Simulation summary

DFT-PBE predicts that a (11-20)-oriented trigonal magnesium bismuthide surface (7.0 Å thin film) (remark: doubtful: the k-points may have missed a band edge, or a crossing of bands) has an IP of 4.00 eV.

DFT-r2SCAN predicts that Mg4ZnO5 (space group C2/m) has a mean atomic volume of 9.3 Å^3/atom.

PBEsol+D3 predicts that Ga6As3PSb2 (space group P1) has a mixing energy relative to Ga3As2Sb and Ga3P2Sb in the Imm2 structure of 1.528 meV atom⁻¹.

DFT-PBEsol predicts that Zn2BVAs4 (space group I-4) has a calculated E_gap of 0.00 eV.

DFT-r2SCAN predicts that a (100)-oriented Sc3Ga2N5 surface (space group C2/m) (4.5 Å thin film) has a work function φ of 3.64 eV.

r2SCAN+D3(BJ) predicts that a (010)-oriented beta-LiAsSe2 surface (8.1 Å thin film) (remark: doubtful: it includes the strain energy of another functional's geometry) has a surface energy σ of 0.34 J m⁻².

DFT-r2SCAN gives a (001)-oriented r-TiAl2 surface (18.1 Å thin film) a work function φ of 4.35 eV.

DFT-PBEsol gives a sheet of Zr8S8Te5Se3 (remark: doubtful: the k-mesh, or the interpolation on it, may be too coarse) a thickness excluding van der Waals radii of 3.353 Å, an a of 12.86 Å and a cell parameter along the b axis of 14.76 Å.